GGA-PBEsol predicts that a sheet of TaNbS2Se2 (+1% uniaxial strain along a shortest lattice vector) has a density of states N(E) averaged over approximately E<sub>F</sub> ± 0.2 eV of 0.513 states/eV per atom, an energy relative to the unstrained structure of 0.802 meV atom⁻¹ and an in-plane uniaxial stress (+ tensile, − compressive) of 0.776 N/m. GGA-PBEsol gives GePd<sub>2</sub>Si (space group #4) (in the unit cell of Ni<sub>2</sub>GeSi) a density of states N(E) averaged over approximately E<sub>F</sub> ± 0.2 eV of 0.257 states/eV per atom. r²SCAN gives Al<sub>2</sub>CuNi<sub>3</sub> (space group #187) a density of states N(E) averaged over approximately E<sub>F</sub> ± 0.2 eV of 0.459 states/eV per atom. GGA-PBEsol gives Si<sub>4</sub>TaTi<sub>2</sub>V (space group #47) (uniaxial [100] strain of -1.2%) a density of states N(E) averaged over approximately E<sub>F</sub> ± 0.2 eV of 0.575 states/eV per atom, an energy relative to the unstrained structure of 0.973 meV atom⁻¹ and a uniaxial stress (tension positive) of -1.688 GPa. LAK gives CsCl-type iron monosilicide (remark: doubtful) a density of states N(E) averaged over approximately E<sub>F</sub> ± 0.2 eV of 0.090 states/eV per atom. GGA-PBE gives Ga4AsSb3 (space group P-43m) (remark: doubtful) a density of states N(E) averaged over approximately E<sub>F</sub> ± 0.2 eV of 0.025 states/eV per atom. SCAN gives NbSi<sub>4</sub>TaZr<sub>2</sub> (space group #47) a density of states N(E) averaged over approximately E<sub>F</sub> ± 0.2 eV of 0.457 states/eV per atom. r²SCAN gives Mo<sub>2</sub>TaW<sub>3</sub> (space group #8) (uniaxial ε_[010] = -3%, ε<sub>⊥</sub> = 0) a density of states N(E) averaged over approximately E<sub>F</sub> ± 0.2 eV of 0.376 states/eV per atom, an energy relative to the unstrained structure of 22.81 meV atom⁻¹ and a uniaxial stress (tension positive) of -15.07 GPa. PBE+D3(BJ) predicts that AsIn<sub>4</sub>PSb<sub>2</sub> (space group #8) (+3% (001) biaxial strain, out-of-plane dimension fixed) (remark: doubtful) has a density of states N(E) averaged over approximately E<sub>F</sub> ± 0.2 eV of 0.043 states/eV per atom. optB88-vdW predicts that HfTiCr2N4 (space group P2/m) has a density of states N(E) averaged over approximately E<sub>F</sub> ± 0.2 eV of 0.254 states/eV per atom, a spin polarization ratio near the Fermi energy of -70.31 % and a largest on-site spin moment of 2.337 μB. LDA (VWN) gives CdLi<sub>3</sub> (space group #225) a density of states N(E) averaged over approximately E<sub>F</sub> ± 0.2 eV of 0.455 states/eV per atom and a mean Fermi velocity ⟨v<sub>F</sub>⟩ of 7.699 10⁵ m/s. LDA gives AuInSn (space group #8) (+2% (001) biaxial strain) a density of states N(E) averaged over approximately E<sub>F</sub> ± 0.2 eV of 0.332 states/eV per atom, an energy relative to the unstrained structure of 4.974 meV atom⁻¹ and an average in-plane stress (σ<sub>xx</sub> + σ<sub>yy</sub>)/2 (tensile > 0) of 1.940 GPa. LDA predicts that CrO<sub>4</sub>Pb (space group #65) has a density of states N(E) averaged over approximately E<sub>F</sub> ± 0.2 eV of 0.417 states/eV per atom, a spin polarization ratio near the Fermi energy of 92.96 % and a largest on-site spin moment of 1.856 μB. SCAN predicts that Pb2RuNbO6 (space group P4/mmm) has a density of states N(E) averaged over approximately E<sub>F</sub> ± 0.2 eV of 0.477 states/eV per atom and a largest on-site spin moment of 0.000 μB. GGA-PBE predicts that Li2NbOsS6 (space group R-3) has a density of states N(E) averaged over approximately E<sub>F</sub> ± 0.2 eV of 0.707 states/eV per atom. GGA-PBE gives MoNi (space group #123) a density of states N(E) averaged over approximately E<sub>F</sub> ± 0.2 eV of 1.192 states/eV per atom, a mean Fermi velocity ⟨v<sub>F</sub>⟩ of 3.670 10⁵ m/s, a direction-averaged Drude plasma frequency of 6.683 eV, an intraband plasma frequency ω<sub>p</sub> (E ∥ ab) of 7.119 eV, a Drude ħω_p (c-axis component) of 5.711 eV and an orientation-averaged ρλ product of 5.560 10⁻¹⁶ Ω m².